| Formula | Space group | Functional | Remark | Result | measured |
|---|---|---|---|---|---|
| GeNb2O6 | R3 | r2SCAN | signs depend on the cell's orientation | piezoelectric charge coefficient d11 0.4 pC/N; piezoelectric charge coefficient d14 -0.9 pC/N; piezoelectric charge coefficient d15 -10.9 pC/N; piezoelectric charge coefficient d22 6.7 pC/N; piezoelectric charge coefficient d31 -0.5 pC/N; piezoelectric charge coefficient d33 1.3 pC/N | - |
| BiGaNi2Ti2 | I-42d | r2SCAN | signs depend on the cell's orientation | piezoelectric charge coefficient d14 7.1 pC/N; piezoelectric charge coefficient d36 8.3 pC/N | - |
| V2TiMnO6 | P1 | r²SCAN+U and HSE06 | signs depend on the cell's orientation | piezoelectric charge coefficient d21 -1.4 pC/N; piezoelectric charge coefficient d22 -0.7 pC/N; piezoelectric charge coefficient d23 0.2 pC/N; piezoelectric charge coefficient d24 -21.2 pC/N; piezoelectric charge coefficient d25 -12.5 pC/N; piezoelectric charge coefficient d26 -6.3 pC/N | - |
| CuAu-I-type Ga2SbAs | - | r²SCAN+rVV10 and r²SCAN | signs depend on the cell's orientation | piezoelectric charge coefficient d15 -5.4 pC/N; piezoelectric charge coefficient d31 -2.6 pC/N | - |
| CrTa3P6O24 | R3 | r²SCAN+U and HSE06 | signs depend on the cell's orientation | piezoelectric charge coefficient d11 0.2 pC/N; piezoelectric charge coefficient d14 0.9 pC/N; piezoelectric charge coefficient d15 1.4 pC/N; piezoelectric charge coefficient d22 0.5 pC/N; piezoelectric charge coefficient d31 0.6 pC/N; piezoelectric charge coefficient d33 -1.2 pC/N | - |
| CdAg2GeS4 | Pna21 | r2SCAN | signs depend on the cell's orientation | piezoelectric charge coefficient d15 15.7 pC/N; piezoelectric charge coefficient d24 13.8 pC/N; piezoelectric charge coefficient d31 6.0 pC/N; piezoelectric charge coefficient d32 4.3 pC/N; piezoelectric charge coefficient d33 -9.1 pC/N | - |
| SnIrNb | F-43m | r2SCAN | signs depend on the cell's orientation | piezoelectric charge coefficient d14 -12.1 pC/N | - |
| wurtzite-stannite HgCu2GeS4 | Pmn21 | r2SCAN | signs depend on the cell's orientation | piezoelectric charge coefficient d15 10.2 pC/N; piezoelectric charge coefficient d24 4.3 pC/N; piezoelectric charge coefficient d31 1.9 pC/N; piezoelectric charge coefficient d32 3.3 pC/N; piezoelectric charge coefficient d33 -4.2 pC/N | - |
| ZnMgS2 | Pmn21 | r2SCAN | signs depend on the cell's orientation | piezoelectric charge coefficient d15 6.1 pC/N; piezoelectric charge coefficient d24 6.8 pC/N; piezoelectric charge coefficient d31 2.4 pC/N; piezoelectric charge coefficient d32 3.6 pC/N; piezoelectric charge coefficient d33 -6.2 pC/N | - |
| CuMgMn3O8 | Cm | r²SCAN+U and HSE06 | signs depend on the cell's orientation | piezoelectric charge coefficient d11 -0.6 pC/N; piezoelectric charge coefficient d12 1.5 pC/N; piezoelectric charge coefficient d13 0.4 pC/N; piezoelectric charge coefficient d15 0.9 pC/N; piezoelectric charge coefficient d24 -2.5 pC/N; piezoelectric charge coefficient d26 5.2 pC/N | - |
| CuBSeS | Cc | r2SCAN | signs depend on the cell's orientation | piezoelectric charge coefficient d31 1.4 pC/N; piezoelectric charge coefficient d32 -1.5 pC/N; piezoelectric charge coefficient d33 0.0 pC/N; piezoelectric charge coefficient d35 0.8 pC/N | - |
| SnZn2GeAs4 | I-4 | r2SCAN | signs depend on the cell's orientation | piezoelectric charge coefficient d14 1.8 pC/N; piezoelectric charge coefficient d15 -0.3 pC/N; piezoelectric charge coefficient d31 -0.2 pC/N; piezoelectric charge coefficient d36 2.8 pC/N | - |
| Al2CO | I-42d | r2SCAN | signs depend on the cell's orientation | piezoelectric charge coefficient d14 -1.5 pC/N; piezoelectric charge coefficient d36 -1.1 pC/N | - |
| alpha-GeTe | R3m | r²SCAN+rVV10 and r²SCAN | signs depend on the cell's orientation | piezoelectric charge coefficient d15 130 pC/N; piezoelectric charge coefficient d22 -42.1 pC/N; piezoelectric charge coefficient d31 -10.9 pC/N; piezoelectric charge coefficient d33 52.4 pC/N | GeTe (R3m): piezoelectric coefficient d33 = 4.4 pC/N (film, effective value from converse effect, local tip measurement, switching spectroscopy PFM) |
| Sr3B6O11F2 | P21 | r2SCAN | signs depend on the cell's orientation | piezoelectric charge coefficient d14 2.9 pC/N; piezoelectric charge coefficient d16 -4.1 pC/N; piezoelectric charge coefficient d21 1.8 pC/N; piezoelectric charge coefficient d22 0.4 pC/N; piezoelectric charge coefficient d23 -3.4 pC/N; piezoelectric charge coefficient d25 -0.1 pC/N | - |
| BiK3S3 | P213 | r²SCAN+rVV10 and r²SCAN | signs depend on the cell's orientation | piezoelectric charge coefficient d14 4.0 pC/N | - |